Sr3Al2S6 (space group I4/mmm) was studied in WC (remark: doubtful: it includes the strain energy of another functional's geometry), where its E_form equals -1.6 eV/atom.
LiHg2TlS4 (space group I-42m) was studied in PET-MAD-S 1.6 (machine-learned potential), where its E_form equals -0.5 eV/atom.
Within optB86b-vdW, Pt4Zn (space group I4/m) is found to have an E_form of -0.2 eV/atom.
Within r²SCAN+D3(BJ)-ATM, In2Al3As4Sb (space group Cm) is found to have an E_form of -0.4 eV/atom.
Sc3S2 (space group R-3m) was studied in LDA, where its E_form equals -1.8 eV/atom.
Within PET-OMAD-S (machine-learned potential), Sc6IrRuPt4 (space group C2/m) is found to have an E_form of -1.1 eV/atom.
Within HSE06, BaSrAgGe (space group R3m) is found to have an E_form of -0.4 eV/atom.
B2Al4N5P (space group P3m1) was studied in PET-OMat-S (machine-learned potential), where its E_form equals -0.8 eV/atom.
Within MS2, In2Ga2AlAs5 (space group R3m) (remark: doubtful: it includes the strain energy of another functional's geometry) is found to have an E_form of -0.3 eV/atom.
Within SevenNet-l3i5 (machine-learned potential), CdLaPt2Al2 (space group P-3m1) is found to have an E_form of -0.9 eV/atom.
Within WC, CsLiCdO2 (space group P3m1) (remark: doubtful: it includes the strain energy of another functional's geometry) is found to have an E_form of -1.3 eV/atom.
SiSeS (space group P21) was studied in rVV10, where its E_form equals -0.6 eV/atom.
Within r2SCAN, La2Ni8AlSi (space group Immm) is found to have an E_form of -0.5 eV/atom.
MoPt3Al2 (space group P4/mmm) was studied in AM05, where its E_form equals -0.7 eV/atom.
Within PBEsol, KNaTeBr4Cl2 (space group C2) is found to have an E_form of -1.1 eV/atom.
Cd2SnPbPSb3 (space group P1) was studied in LDA (remark: doubtful: it includes the strain energy of another functional's geometry), where its E_form equals 0.1 eV/atom.
Within MACE-MPA-0 (machine-learned potential), Pd2Mg3 (space group P-3m1) is found to have an E_form of -0.6 eV/atom.
CsKCaH4 (space group I4mm) was studied in r2SCAN, where its E_form equals -0.4 eV/atom.
In3BSbPAs2 (space group Cm) was studied in PET-MAD-S 1.6 (machine-learned potential), where its E_form equals 0.0 eV/atom.
Within LDA, Ti3WAl2 (space group P-3m1) is found to have an E_form of -0.4 eV/atom.
Ta2CTe2 (space group R-3m) was studied in HSE06+D3(BJ), where its E_form equals -0.6 eV/atom.
VAgAl2 (space group P4/mmm) was studied in PET-OMAD-S (machine-learned potential), where its E_form equals -0.2 eV/atom.
Within r2SCAN, In3YSb2Te6 (space group Cm) is found to have an E_form of -0.5 eV/atom.
Within r2SCAN, CsRbNa2BrCl3 (space group Cm) is found to have an E_form of -2.1 eV/atom.
PtGeS (space group Pca21) was studied in HSE06 (remark: doubtful: it includes the strain energy of another functional's geometry), where its E_form equals -0.7 eV/atom.
Within HSE06, TaMo2C (space group P63/mmc) is found to have an E_form of 0.0 eV/atom.
MgHg3S2Se2 (space group R-3m) was studied in r2SCAN, where its E_form equals -0.4 eV/atom.
CuScCl4 (space group I-4) was studied in vdW-DF-cx, where its E_form equals -1.7 eV/atom.
SrZrO3 (strontium zirconate) (space group P21/m) was studied in r2SCAN, where its E_form equals -3.4 eV/atom. Measurements on SrZrO3 (Pnma) find a formation enthalpy of -1767.3 kJ/mol (298 K).
Within SCAN, CsInTe2 (space group I-4m2) (remark: doubtful: it includes the strain energy of another functional's geometry) is found to have an E_form of -0.8 eV/atom.
K2PtP2 (space group Cmcm) was studied in MACE-MPA-0+D3(BJ) (machine-learned potential) (remark: doubtful: it relaxed to a cell whose proportions differ from the given one's by over 8%), where its E_form equals -0.5 eV/atom.
YNiSi (space group P63/mmc) was studied in r2SCAN, where its E_form equals -0.8 eV/atom.